GGA-PBEsol run on Bi₃CuLa₅ (P6₃/mcm), hafnium dopant on a lanthanum site (8-fold site), 1 out of 20 finished: mean density of states in a window of roughly ±0.4 eV centred on EF = 1.036 states/eV per atom
GGA-PBEsol run on Cu₂InPd (P4/mmm) finished: mean density of states in a window of roughly ±0.4 eV centred on EF = 0.364 states/eV per atom
rVV10 run on TiTe2 (P63mc), S substituting for Te (site 1 of 2), 1 in 16 finished: mean density of states in a window of roughly ±0.4 eV centred on EF = 0.549 states/eV per atom
r²SCAN+D3(BJ) run on ordered Hf₀.₅Zr₀.₅Se₀.₅Te₁.₅ (Cm), iodine dopant on a tellurium site (site 2 of 3), 1 out of 18 finished: mean density of states in a window of roughly ±0.4 eV centred on EF = 0.260 states/eV per atom
GGA-PBEsol run on Cu2Al3 (P-3m1), Hf substituting for Cu, 1 in 12 finished: mean density of states in a window of roughly ±0.4 eV centred on EF = 0.296 states/eV per atom
HSEsol run on CeGa₆Ni (P4/mmm) (remark: doubtful: a missing or small moment may come from starting with too little spin, or none) finished: mean density of states in a window of roughly ±0.4 eV centred on EF = 0.562 states/eV per atom
HSE06 hybrid DFT run on Co₈PdS₈ (I4/mmm), zinc dopant on a cobalt site, 1 out of 16 finished: mean density of states in a window of roughly ±0.4 eV centred on EF = 0.362 states/eV per atom
HSE12 run on Ba2SrCa (F-43m) finished: mean density of states in a window of roughly ±0.4 eV centred on EF = 1.120 states/eV per atom
GGA-PBEsol run on Cu₇Sc₃Zn₂ (C2/m), neutral vacancy on the scandium sublattice (16-fold site), 36-atom supercell finished: mean density of states in a window of roughly ±0.4 eV centred on EF = 0.643 states/eV per atom
mBEEF run on GeNi₅Si (P4/mmm), neutral antisite silicon on the germanium sublattice, 28-atom supercell finished: mean density of states in a window of roughly ±0.4 eV centred on EF = 0.449 states/eV per atom
r²SCAN+rVV10 run on As₂CsRu₂ (I4/mmm), neutral antisite ruthenium on the arsenic sublattice, 25-atom supercell finished: mean density of states in a window of roughly ±0.4 eV centred on EF = 0.622 states/eV per atom
SCAN+rVV10 run on Sr2In2Bi2As (C2/m) finished: mean density of states in a window of roughly ±0.4 eV centred on EF = 0.319 states/eV per atom
r2SCAN meta-GGA run on CaGe₃Mg₄ (P4/mmm) finished: mean density of states in a window of roughly ±0.4 eV centred on EF = 0.156 states/eV per atom
HSE12 run on W3Ru3Pt2 (Pmmm), neutral Ru-on-W antisite (next to 4 Pt, 4 Ru and 4 W), 32-atom cell finished: mean density of states in a window of roughly ±0.4 eV centred on EF = 0.355 states/eV per atom
HSE03 run on Te₂Y (P4/nmm), neutral vacancy on the tellurium sublattice (5-fold site), 24-atom supercell finished: mean density of states in a window of roughly ±0.4 eV centred on EF = 0.327 states/eV per atom
GGA-PBEsol run on GePt₂ (P31m), rhodium dopant on a germanium site (site 1 of 2), 1 out of 9 finished: mean density of states in a window of roughly ±0.4 eV centred on EF = 0.531 states/eV per atom